Co$_2$NiSi$_2$ in P3m1, in the Pd$_2$NiSi$_2$ lattice; OFR2; density of states within about 0.2 eV of the Fermi energy 0.832 states/eV per atom; spin polarization P close to the Fermi level -23.34 %; maximum site-projected spin moment 1.963 μ_B